DFT results

Compound  Symmetry  Method  Result
HfZr4Cu  P4/mmm, tetragonal  r2SCAN  electronic density of states N(EF) with SO coupling 1.13 per eV per atom; cohesive energy Ec including the spin-orbit interaction 5.40 eV atom⁻¹
Y4Bi3  I-43d  r²SCAN+rVV10  electronic density of states N(EF) with SO coupling 0.28 per eV per atom
MgTa3Ru4  I4/mmm, tetragonal  r2SCAN  electronic density of states N(EF) with SO coupling 0.44 per eV per atom; cohesive energy Ec including the spin-orbit interaction 6.58 eV atom⁻¹
CaAu2Zn6  P4/mmm, tetragonal  r2SCAN  electronic density of states N(EF) with SO coupling 0.29 per eV per atom
Ti2Pd2Au  Cmcm  r2SCAN  electronic density of states N(EF) with SO coupling 0.70 per eV per atom
AuMo6Se6  C2/m, monoclinic  r²SCAN+rVV10  electronic density of states N(EF) with SO coupling 0.39 per eV per atom
Sr3WN3  Cmcm, orthorhombic  r2SCAN  electronic density of states N(EF) with SO coupling 0.35 per eV per atom
LaRhSb  Pnma, orthorhombic  r2SCAN  electronic density of states N(EF) with SO coupling 0.75 per eV per atom